First-principles data

Calculations on CaAl₂Se₄ (I4̄, No. 82) with PET-OMat-S (machine-learned potential) yield a Voigt–Reuss–Hill shear modulus of 8.66 GPa, an isotropic Young's modulus in the Voigt–Reuss–Hill (VRH) scheme of 22.84 GPa, a second-order elastic constant C11 of 57.36 GPa, a second-order elastic constant C12 of 17.51 GPa, a second-order elastic constant C13 of 19.55 GPa and a second-order elastic constant C33 of 15.87 GPa.

Calculations on Y₃Ru₂Ga (P4/mmm, No. 123) with PET-OMat-S (machine-learned potential) yield a Voigt–Reuss–Hill shear modulus of 36.78 GPa, an isotropic Young's modulus in the Voigt–Reuss–Hill (VRH) scheme of 96.77 GPa, a second-order elastic constant C11 of 151.0 GPa, a second-order elastic constant C12 of 65.43 GPa, a second-order elastic constant C13 of 59.07 GPa and a second-order elastic constant C33 of 123.1 GPa.

With PET-MAD-S 1.6 (machine-learned potential), we obtain for Ca₂PbS₃ (P3̄m1, No. 164) a Voigt–Reuss–Hill shear modulus of 36.28 GPa, an isotropic Young's modulus in the Voigt–Reuss–Hill (VRH) scheme of 90.03 GPa, a second-order elastic constant C11 of 100.8 GPa, a second-order elastic constant C12 of 30.75 GPa, a second-order elastic constant C13 of 39.97 GPa and a second-order elastic constant C33 of 98.48 GPa.

Calculations on Nb₅Cu (P4/mmm, No. 123) with MACE-MPA-0 (machine-learned potential) yield a Voigt–Reuss–Hill shear modulus of 38.58 GPa, an isotropic Young's modulus in the Voigt–Reuss–Hill (VRH) scheme of 107.7 GPa, a second-order elastic constant C11 of 241.4 GPa, a second-order elastic constant C12 of 139.9 GPa, a second-order elastic constant C13 of 134.8 GPa and a second-order elastic constant C33 of 242.3 GPa.

Calculations on Ru₂PtGa₄ (I4/mmm, No. 139) with PET-OMat-S (machine-learned potential) yield a Voigt–Reuss–Hill shear modulus of 57.16 GPa, an isotropic Young's modulus in the Voigt–Reuss–Hill (VRH) scheme of 152.0 GPa, a second-order elastic constant C11 of 208.8 GPa, a second-order elastic constant C12 of 116.4 GPa, a second-order elastic constant C13 of 119.9 GPa and a second-order elastic constant C33 of 210.8 GPa.

With SevenNet-0 (machine-learned potential), we obtain for RbGeSbI₆ (P312, No. 149) a Voigt–Reuss–Hill shear modulus of 2.85 GPa, an isotropic Young's modulus in the Voigt–Reuss–Hill (VRH) scheme of 7.52 GPa, a second-order elastic constant C11 of 13.28 GPa, a second-order elastic constant C12 of 5.35 GPa, a second-order elastic constant C13 of 5.70 GPa and a second-order elastic constant C33 of 6.68 GPa.

Calculations on La₄Hf₃ZrGe₄ (C2/m, No. 12) with MACE-MPA-0 (machine-learned potential) yield a Voigt–Reuss–Hill shear modulus of 29.11 GPa, an isotropic Young's modulus in the Voigt–Reuss–Hill (VRH) scheme of 74.50 GPa, a maximum phonon frequency at Γ (simulation cell) of 143.5 cm^-1, a mixing enthalpy with respect to I4/mmm LaZrGe and I4/mmm LaHfGe of -0.697 meV per atom, a Poisson's ratio (Voigt–Reuss–Hill average) of 0.280 and a longitudinal acoustic velocity (polycrystalline average) of 3.445 km/s.

With PET-MAD-S 1.6 (machine-learned potential), we obtain for NaRa₂O₆Cl (Fm3̄m, No. 225) a Voigt–Reuss–Hill shear modulus of 54.42 GPa, an isotropic Young's modulus in the Voigt–Reuss–Hill (VRH) scheme of 134.5 GPa, a second-order elastic constant C11 of 144.9 GPa, a second-order elastic constant C12 of 54.88 GPa, a second-order elastic constant C44 of 61.76 GPa and a Poisson's ratio (Voigt–Reuss–Hill average) of 0.236.